Ge dangling bond (backed by two Si and one Ge) with added OH near the interface of SiO2 on relaxed Si0.5Ge0.5(001), located in Si₀.₅Ge₀.₅, interface 1 at a distance of 0.9 Å
functional: DFT-HSE06
remark: one site in one model; one charge is only metastable; a lower structure may be missing; the passivant also bonds to other atoms; its rebonding leaves an atom further out short of a bond; this method missed its lab check
ε(+2/+1) − E_VBM, Si₀.₅Ge₀.₅: -0.27 eV
ε(+2/0) − E_VBM, Si₀.₅Ge₀.₅: -0.41 eV
ε(+1/0) − E_VBM, Si₀.₅Ge₀.₅: -0.55 eV